Calculated properties

Q: What does transition-state theory on RPBE//r²SCAN+rVV10 give for the etch step (*Ge)(*Si)Ge(OH)2 + H2O(g) + H2O(g) → (*Ge)Ge(OH)3 + *SiH + H2O(g) (H2O breaking the Ge-Si back bond, with a second H2O as the proton's relay; once the site has reacted with 1 H2O) on H-terminated Si$_{0.5}$Ge$_{0.5}$(100)-(2×1) with one H per dimer atom (Ge site (starting bonds O 1.79, O 1.80, Si 2.40, Ge 2.44 Å) whose 2.40 Å bond is broken, cell area 1.22 nm²) (remark: r2SCAN+rVV10 missed its lab check on barriers; a lower path may exist; one random arrangement of the alloy)?
A: The log10 of the rate constant in s⁻¹ for passage from the adsorbed state through the TS at 25 °C is -27.3, the log10 of the rate constant in s⁻¹ for passage from the adsorbed state through the TS at 250 °C is -10.8 and the log10 of the rate constant in s⁻¹ for passage from the adsorbed state through the TS at 600 °C is -1.9.

Task: estimate the LAK on r²SCAN geometries result for a Ga atom (neighbours O at 1.84, 1.86, 1.97 and 2.06 Å; H at 1.66 Å; nearest metal In at 3.20 Å; 1.66 Å from the defect) at an O vacancy with one H 3.9 Å away (charge -1; as H on metal; the missing O was bonded to 1 In, 2 Ga and 1 Zn; the metals nearest to the vacant site are Ga at 1.8 Å, In at 2.0 Å, In at 2.2 Å, Zn at 2.5 Å and In at 3.2 Å) in amorphous multicomponent oxide with In, Ga and Zn cations in a mole ratio of 1:2:1 (remark: such values missed their lab check; a learned potential made the glass; the structure isn't a minimum in HSE06; metals trap two of the electrons, and in HSE06 such forms are almost never as stable as charge +1; the sign means little, as η is near 1).
Answer: gallium-71 quadrupolar coupling C_Q 19.4 MHz and EFG asymmetry parameter η 0.90

Q: What does PBEsol ΔSCF on r²SCAN+rVV10 geometries give for an S atom (bonded to C, and to Si and Ti of the surface) of intact adsorbed COS on bare TiSi$_2$ (001) substrate (C54 phase) (surface coverage 0.64 nm⁻²) (remark: its lab check passed, but had no case like this; the thin slab distorts; the surface is metastable, as it has a lower form; partly dissociated, with a bond stretched by over 18%)?
A: The S 2p3/2 binding energy (referenced to the Fermi level, calibrated to one measured line) is 162.32 eV.

Task: estimate the r2SCAN meta-GGA result for Al substituting for Ni at the coincidence interface of Si-terminated NiSi$_2$(111) with N-terminated TiN(111) (solute at its lowest-energy site, one per 0.88 nm², with TiN strained -2.8% and -2.8% to fit a 7:12 surface-cell match at 10.9° rotation) (remark: an idealized interface, with no sites tried inside the TiN).
Answer: shortest Al-N distance from the solute 1.97 Å, shortest Al-Si distance from the solute 2.51 Å, q$_{Bader}$ of the Al solute 1.95 e, Hirshfeld-partitioned magnetic moment of solute Al 0.00 Bohr magnetons and volume of the Voronoi polyhedron around the Al solute 15.1 Å^3

Q: What does HSE06 ΔSCF on r²SCAN geometries give for an O atom (neighbours Ga at 1.82 Å (which has 4 O), Zn at 1.93 Å (3 O), In at 2.11 Å (6 O)) in amorphous multicomponent oxide with In, Ga and Zn cations in a mole ratio of 1:4:1 (quenched structure 4, no defects) (remark: not checked against measurements; a learned potential made the glass)?
A: The O 1s BE shift vs. mean O BE of the defect-free film is -0.54 eV.

Q: What does transition-state theory on HSE06-D3(BJ)//r²SCAN+rVV10 give for the etch step (*Ge)(*GeH)2GeBr + HBr(g) → (*GeH)2GeBr2 + *GeH (HBr breaking the Ge-Ge back bond) on slab of Ge(110) whose top-layer atoms are each capped with one H (1.36 nm² slab model) (remark: r2SCAN+rVV10 missed its lab check on barriers)?
A: The log base 10 of the number of barrier crossings per second per open site from the gas at 25 °C and 1 Torr is -25.7, the log base 10 of the number of barrier crossings per second per open site from the gas at 250 °C and 1 Torr is -13.1, the log base 10 of the number of barrier crossings per second per open site from the gas at 600 °C and 1 Torr is -6.3, the log10 of the rate constant in s⁻¹ for passage from the adsorbed state through the TS at 25 °C is -20.2, the log10 of the rate constant in s⁻¹ for passage from the adsorbed state through the TS at 250 °C is -6.0 and the log10 of the rate constant in s⁻¹ for passage from the adsorbed state through the TS at 600 °C is 1.6.

Q: What does r2SCAN meta-GGA give for an O atom (bonded to 1 Ga and 2 Zn; 2.85 Å from the defect) at interstitial H (charge -1; as H on metal; nearest metals Zn at 1.7 Å, Zn at 1.7 Å, Ga at 2.5 Å, Ga at 3.1 Å and Ga at 3.3 Å) in a-GaZnO (Ga:Zn = 2:1) (remark: not checked against measurements; a learned potential made the glass; usually not the lowest form at this charge; includes a lasting rearrangement of the glass; without the cell's charged background, about 0.2 eV higher per unit of positive charge; with the core hole its sign may differ)?
A: The initial-state O 1s core-level binding energy shift relative to the O average in the defect-free film is -0.57 eV and the initial-state O 1s core-level shift (CLS) from the same atom's binding energy in the pristine structure is -0.13 eV.

Q: What does HISS give for strontium incorporated on the zirconium sublattice in monoclinic O$_2$Zr (spin-polarized, total moment 1 μB at charge state -1 and 0 μB at charge state -2) (remark: one charge is never the lowest (negative U); this method missed its lab check)?
A: The trap level E$_t$ − E$_v$ (−/2−) is 1.54 eV and the trap depth E$_c$ − E$_t$ (−/2−) is 4.60 eV.

Task: estimate the r2SCAN meta-GGA result for a free-standing 1.16 nm thick (110) film of Al2Sc [Fd-3m] (9 atomic layers, both faces Al-terminated, 300 K, current along [1-10]) (remark: not checked against measurements).
Answer: Sharvin conductance per width G$_{Sh}$/W at a Fermi-level offset of -0.2 eV 9.59 G₀/nm, Sharvin conductance per width G$_{Sh}$/W at a Fermi-level offset of -0.1 eV 8.30 G₀/nm, Sharvin conductance per width G$_{Sh}$/W at a Fermi-level offset of +0.1 eV 5.87 G₀/nm and Sharvin conductance per width G$_{Sh}$/W at a Fermi-level offset of +0.2 eV 6.95 G₀/nm

Task: estimate the r2SCAN meta-GGA result for an O atom (bonded to 1 In and 3 Zn; 3.33 Å from the defect) at an O vacancy (charge +2; the missing O was bonded to 1 In and 3 Zn; nearest metals Zn at 2.0 Å, Zn at 2.5 Å, In at 2.5 Å, Zn at 2.9 Å and Zn at 3.2 Å) in amorphous InGaZnO4 of low density (4.75 g/cm³) (remark: such values missed their lab check; a learned potential made the glass).
Answer: nuclear quadrupole coupling constant C_Q of ¹⁷O -1.29 MHz and EFG asymmetry parameter η 0.28

Task: estimate the rev-vdW-DF2 result for CH$_3$NC(CH$_3$)NCH$_2$* → CH$_3$NC(CH$_3$)NCH* + H* on Cu(111) (remark: not checked against measurements).
Answer: reaction energy for separately adsorbed reactants and products 0.55 eV

Task: estimate the r2SCAN meta-GGA result for one fluorine atom introduced into the amorphous Hf$_{41}$Si$_{11}$N$_{48}$ structure (in one cell, at the highest saddle of the easiest endless path, with nearby atoms Si 1.79, Hf 2.09, N 2.66 Å away) (remark: a learned potential made the glass).
Answer: partial charge on fluorine from Bader analysis -0.91 e, approximate partial atomic volume of fluorine 10.4 Å^3 and maximum atomic displacement in the host (occurring for N) 0.47 Å

Task: estimate the RPBE result for Al$_3$Ta [I4/mmm] (D0₂₂ lattice compressed along [100] under uniaxial stress, transverse and shear stresses relaxed).
Answer: true compressive stress at 11% compression 18.2 GPa, true compressive stress at 12% compression 17.8 GPa and true compressive stress at 14% compression 11.4 GPa

Task: estimate the LAK on r²SCAN geometries result for an O atom (of a hydroxyl; neighbours Zn at 2.02 Å (which has 4 O), Ga at 2.10 Å (5 O), Zn at 2.28 Å (3 O); H at 0.967 Å; 0.97 Å from the defect) at interstitial H (charge -1; as a hydroxyl; nearest metals Zn at 2.3 Å, Zn at 2.5 Å, Ga at 2.6 Å, Ga at 2.6 Å and Zn at 2.7 Å) in amorphous In-Ga-Zn oxide (In:Ga:Zn = 1:3:6) (remark: such values missed their lab check; a learned potential made the glass; it may ionize in a larger cell; metals trap two of the electrons, and in HSE06 such forms are almost never as stable as charge +1).
Answer: nuclear quadrupole coupling constant C_Q of ¹⁷O -6.68 MHz and EFG asymmetry parameter η 0.15

Q: What does DD-PBE0 on HSE06 geometries give for N on O's site next to N on O's site in HfO2 [Pca21] (charge +3, spin 1/2, on the O site with 3 Hf at a mean 2.10 Å and the O site with 4 Hf at a mean 2.18 Å, about C1 symmetry, nucleus: O with 4 Hf at 2.14 to 2.28 Å, 4.39 Å from the atom with the most spin) (remark: the electron may be partly the host's own; the sign means little, as η is near 1)?
A: The quadrupolar coupling constant χ of oxygen-17 is -0.63 MHz.

Task: estimate the r²SCAN+rVV10 result for the etch step *NH + HCl(g) → Cl (on 1 Si) + *NH-H (HCl splitting its H-Cl bond; once the site has reacted with 1 HCl) on bare (10$\bar{1}$0) surface of β-Si$_3$N$_4$ (1.32 nm² slab model) (remark: not checked against measurements; other bonds change too).
Answer: energy of the product state with respect to the non-interacting reactants -4.13 eV

Task: estimate the r²SCAN+rVV10 result for an O atom (in O3; bonded to 2 O) of reacted O3 (turned into CH3O3 (with CH3 from the slab, on Si)) on amorphous SiO$_2$ terminated with 2.1 OSiMe3 and 2.1 OH per nm² (surface coverage 0.69 nm⁻²) (remark: one small patch, and a learned potential made the glass; the surface is metastable, as it has a lower form; other products may be lower).
Answer: smallest bonded O–O distance 1.42 Å, max. O-O bond distance 1.47 Å and z coordinate relative to the highest non-hydrogen atom of the slab without adsorbate 0.6 Å

Task: estimate the HSEsol result for a complex of magnesium incorporated on the aluminum sublattice and yttrium incorporated on the aluminum sublattice in alpha-Al$_2$O$_3$ [R$\bar{3}$c] (most stable geometry for each charge state) (remark: not checked against measurements).
Answer: defect relaxation volume for q = 0 16.2 Å^3

Q: What does PBEsol with a finer k-mesh on r²SCAN+rVV10 geometries give for t-PbZr$_{0.5}$Ti$_{0.5}$O$_3$(001) (space group P4mm) between Ir-terminated IrAl(001) electrodes in short circuit (16 cation planes thick, ending in (Zr,Ti)O2 below and PbO above, ordered alloy, CsCl-type IrAl strained to fit the film, abrupt single-domain model, polarized away from the top interface) (remark: the same calculation in HSE06 missed its lab check; the electrode is strained by up to 5.7%; carriers spilled into the film in r2SCAN+rVV10, so barriers and fields reflect a pinned band edge, not the interface)?
A: The electron SBH at the interface on the tail side of the polarization vector is 1.12 eV, the E$_C$ − E$_F$ at the interface that the polarisation points towards is -0.20 eV, the p-type Schottky barrier with polarisation pointing away from the interface is 1.30 eV and the hole barrier Φ$_h$ at the interface with positive bound polarization charge is 2.61 eV.

Task: estimate the r²SCAN on HSE06 geometries result for a complex of an arsenic-on-gallium antisite defect and tellurium incorporated on the arsenic sublattice in zinc-blende AsGa [F$\bar{4}$3m] (charge 0, spin 1/2, about C3v symmetry, nucleus: Te with 3 Ga at 2.63 Å, part of the defect, 3.43 Å from the atom with the most spin) (remark: the isotropic part lacks core polarization; in a test radical the isotropic part was over 25% off the all-electron value).
Answer: isotropic ¹²⁵Te hyperfine coupling a -85.5 MHz and anisotropic ¹²⁵Te hyperfine constant b (A∥ = a + 2b) -13.0 MHz

Q: What does TASK on r²SCAN geometries give for MgZnO2 (Pmc21) with Mo on 12.5% of the Mg sites (2.6×10²¹ cm⁻³) (ordered alloy, periodic array of neutral dopants, at the undoped r2SCAN lattice, site symmetry 1, no spin-orbit coupling) (remark: not checked against measurements; the host is distorted throughout the cell; another form is close in energy, and other methods may prefer it)?
A: The net magnetisation per impurity atom is 2 Bohr magnetons, the μ(Mo) is 1.79 Bohr magnetons and the magnetization on the sites adjacent to Mo is 0.07 Bohr magnetons.

Q: What does r2SCAN meta-GGA give for an O atom (bonded to 1 In and 2 Ga; to 2 In and 2 Ga without the defect; 1.96 Å from the defect) at an O vacancy (charge +2; the missing O was bonded to 1 In, 2 Ga and 1 Zn; nearest metals Zn at 2.4 Å, Ga at 2.5 Å, In at 2.8 Å, Ga at 2.9 Å and Ga at 3.5 Å) in amorphous multicomponent oxide with In, Ga and Zn cations in a mole ratio of 3:2:1 (remark: such values missed their lab check; a learned potential made the glass)?
A: The nuclear quadrupole coupling constant C_Q of ¹⁷O is 4.57 MHz and the EFG asymmetry parameter η is 0.79.

Q: What does r2SCAN meta-GGA give for Al$_3$Nb [I4/mmm] (D022 structure, shear on the (001) plane in the [010] direction, remaining stresses relaxed to zero)?
A: The shear stress based on instantaneous area at a shear strain γ of 1.4% is 1.62 GPa, the shear stress based on instantaneous area at a shear strain γ of 3.5% is 4.03 GPa, the shear stress based on instantaneous area at a shear strain γ of 7% is 7.88 GPa, the shear stress based on instantaneous area at a shear strain γ of 10.5% is 11.4 GPa, the shear stress based on instantaneous area at a shear strain γ of 14% is 14.5 GPa and the shear stress based on instantaneous area at a shear strain γ of 17.5% is 17.0 GPa.

Q: What does r2SCAN meta-GGA give for P substituting for Al at the coincidence interface of Al-terminated θ-CuAl2(001) with Ti(0001) (substituting on the most compressed Al site, one solute atom per 1.08 nm², matched at 3:15 surface cells, rotated by 15°, Ti strained by 0.1% and -3.6%) (remark: not checked against measurements; an idealized interface, with no sites tried inside the Ti; the partner has distorted; may depend strongly on the coverage; the host has moments that may be an artifact; the interface was relaxed in a higher electronic state)?
A: The impurity segregation energy with respect to a substitutional lattice site in bulk CuAl$_2$ (negative if bound) is -0.96 eV.

Q: What does r²SCAN ΔSCF on r²SCAN+rVV10 geometries give for a C atom (bonded to H and 2 C, and to Mo of the surface; C-C 1.46 to 1.47 Å, C-surface Mo 2.45 Å) of intact adsorbed (benzene)(1,3-cyclohexadiene)ruthenium on bare Mo(110) (coverage 0.89 per nm²) (remark: its lab check passed, but had no case like this; partly dissociated, with a bond stretched by over 18%)?
A: The C 1s binding energy (referenced to the Fermi level, calibrated to one measured line) is 284.42 eV.

Q: What does RPBE//rev-vdW-DF2 give for Al(CH$_3$CH(CH$_2$)CH$_3$)3Cl* decomposition to Al(CH$_3$CH(CH$_2$)CH$_3$)3* + Cl* on the Al termination of Ni$_2$Al$_3$(10$\bar{1}$1) (remark: no saddle was found on the path)?
A: The top of the proposed energy profile, referenced to the adsorbed reactant is 0.16 eV.

Task: estimate the B2GP-PLYP-D3(BJ)//ωB97X-D3(BJ) result for gaseous La(OAc)3 (name: tris(acetato)lanthanum) (remark: not checked against measurements).
Answer: adiabatic ionisation potential (AIP) for forming the rearranged cation 9.49 eV

Q: What does PBEsol on HSE06 geometries give for an O vacancy (charge +2; 0.9 Å into the amorphous Hf0.5Zr0.5O2 from the SiO2/Hf0.5Zr0.5O2 interface nearest the channel's lower face; nearest its centre are O at 2.1 Å, Zr at 2.2 Å and O at 2.3 Å) in a stack of film of Hf$_{0.5}$Zr$_{0.5}$O$_2$ on SiO$_2$-covered Si(001) (remark: atoms' shifts narrowly missed their lab check; one small model of the interface; includes a wider rearrangement of the stack; atoms move off their sites)?
A: The change in initial-state O 1s binding energy caused by the defect at one atom 3.7 Å from its centre is -0.07 eV, the defect-induced chemical shift of the oxygen 1s binding energy (initial state, one atom, lower-valued of 2 environments at 3.8 Å from the defect centre) is -0.06 eV, the defect-induced ΔE$_B$(O 1s) (initial state, one atom 3.8 Å from the defect center, higher of 2 distinct values there) is 0.08 eV and the change in initial-state Hf 4f binding energy caused by the defect at one atom 3.8 Å from its centre is 0.01 eV.

Q: What does RPBE give for F hopping along the Cu/TiN coincidence interface (Cu(111) ∥ TiN(111), N-terminated) (commensurate 4:3 interface supercell, rotated 30°, TiN strained -2.4%/-2.4%) (remark: the same calculation in r2SCAN missed its lab check; an idealized interface)?
A: The Q along [$\bar{1}$01] (formation + migration) is 0.57 eV and the Q along [1$\bar{2}$1] (formation + migration) is 0.57 eV.

Q: What does r²SCAN-D4/SMD//B3LYP-D4 give for the aqueous oxidation of the Si-H bond of Si-H on the dimer of a nine-atom cage cut from Si(100) and capped with H (a cluster model of silicon) by H2O2 with F⁻ (nonconcerted oxidation, 3 additional explicit H₂O, 1 M preformed etchant complex) (remark: this method missed its lab check; the change with temperature is unreliable)?
A: The common logarithm of the transition-state theory (TST) rate per bond per second with 1 molar pre-associated etchant at 80 °C is -0.4.

Task: estimate the r²SCAN+rVV10 result for a short-circuited Mo(110)/HfO$_2$(001)/Mo(110) capacitor with a polar Pca2_1 film (8 cation planes thick, bcc Mo strained to fit the film, abrupt single-domain model, polarization counted from cubic fluorite, with 1/2 O added and 1/2 H added for each outermost cation at its top interface, polarized away from the top interface, planes counted from the interface that the polarization points away from) (remark: not checked against measurements).
Answer: out-of-plane component of the cation–anion relative polar displacement for cation layer 1 0.29 Å, out-of-plane component of the cation–anion relative polar displacement for cation layer 2 0.29 Å, out-of-plane component of the cation–anion relative polar displacement for cation layer 3 0.30 Å, out-of-plane component of the cation–anion relative polar displacement for cation layer 4 0.30 Å, out-of-plane component of the cation–anion relative polar displacement for cation layer 5 0.30 Å and out-of-plane component of the cation–anion relative polar displacement for cation layer 6 0.31 Å

Task: estimate the r²SCAN+rVV10 result for the etch step (*C)3Si• + CF4(g) → (*C)3SiF + CF3(g) (the dangling bond taking F from CF4) on SiC (4H polytype, (0001) surface, each top Si singly H-terminated) (0.98 nm² slab model) (remark: on the hexagonally stacked one of this polytype's two terraces).
Answer: highest occupied energy level of the slab relative to vacuum after the reaction step and removal of any gaseous product -6.31 eV, bottom of the slab's unoccupied states relative to vacuum at the end of the step, with any evolved gas removed -3.49 eV and outward dipole difference per cell, μ$_{final}$ − μ$_{initial}$, between the surfaces after and before the step, with any gaseous product desorbed -0.10 e Å